DFT results

1. Zr₄GaPN₂ in P6̄m2, no. 187, (112̄0) face, d_slab = 5.0 Å: hybrid DFT (HSE06) (remark: doubtful: it includes the strain energy of another functional's geometry) surface energy per unit area 1.9 J/m^2
2. CaZn₃Ge₂ in C2/m, no. 12, (100) face, d_slab = 21.5 Å: DFT-PBEsol surface energy per unit area 0.9 J/m^2
3. Cs₂ThI₆ in P3̄m1, no. 164, (0001) face, d_slab = 6.8 Å: DFT-PBEsol surface energy per unit area 0.0 J/m^2
4. LaRhSi in P213, (001) surface, 9.5 Å film: MACE-MPA-0 (machine-learned potential) surface energy per unit area 1.2 J/m^2
5. AuIn₂SnBi in P3m1, no. 156, (112̄0) face, d_slab = 4.5 Å: TM (remark: doubtful: it includes the strain energy of another functional's geometry) surface energy per unit area 0.5 J/m^2
6. Zr₂N₂Se in P6₃/mmc, no. 194, (101̄1) face, d_slab = 6.1 Å: HISS (remark: doubtful: it includes the strain energy of another functional's geometry) surface energy per unit area 1.6 J/m^2
7. TaNb₁₁ in Immm, no. 71, (001) face, d_slab = 4.9 Å: DFT (r2SCAN) surface energy per unit area 2.3 J/m^2
8. CoPt₂Ge₄ in C2/m, no. 12, (010) face, d_slab = 8.3 Å: r2SCAN+rVV10 surface energy per unit area 1.6 J/m^2